1. Y2Ta3Ge4 (P21/c): r2SCAN states at Fermi level with spin-orbit coupling 0.41 per eV per atom
2. LuAgSn (P-62m): r2SCAN bulk modulus 84 GPa
3. (NH4)2Cd3(SO4)3(OH)2·2H2O (Cmc21): r2SCAN+rVV10 nearest neighbours (H–O) 0.97 Å, nearest neighbours (N–H) 1.02 Å, nearest neighbours (S–O) 1.47 Å, nearest neighbours (Cd–O) 2.24 Å
4. NaSc3Br8 (Cmc21): r2SCAN+rVV10 electrons per atom (filled shells, Sc 3d) 1.7, electrons per atom (filled shells, Br 4p) 5.4, band centre from the valence band top (filled shells, Br 4p) -4.64 eV
5. Sn(PF6)F (P1): r2SCAN+rVV10 bulk modulus 26 GPa
6. Ag2NiRhO4 (P2/m): r2SCAN+U plasma frequency 1.81 eV, rms Fermi velocity 1.94 ×10⁵ m/s, resistivity times mean free path 33.7 ×10⁻¹⁶ Ω m², lowest plasma frequency 1.40 eV, highest plasma frequency 2.00 eV, resistivity times mean free path along best axis 27.1 ×10⁻¹⁶ Ω m²
7. FeNiPt2 (P4/mmm): r2SCAN resistivity times mean free path along worst axis 9.94 ×10⁻¹⁶ Ω m², spin polarisation of current 54 %
8. Ta6V3Fe3C2 (Imm2): r2SCAN formation energy -0.32 eV/atom
9. Ti2Nb6Ru (C2/m): r2SCAN computed band gap 0.00 eV
10. Y2Ir2In (Immm): r2SCAN electrons per atom (filled shells, In 5p) 2.3, band centre from the Fermi level (filled shells, In 5p) -3.03 eV
11. Ca2PdSn (Amm2): r2SCAN shear modulus 11.9 GPa, Young's modulus 32.4 GPa, Poisson ratio 0.36, density 4.57 g/cm³, hydrostatic bulk modulus 35.3 GPa, universal anisotropy index 5.0
12. Ba4Mo3O10 (C2/m): r2SCAN+U magnetic moment 0.00 μB/atom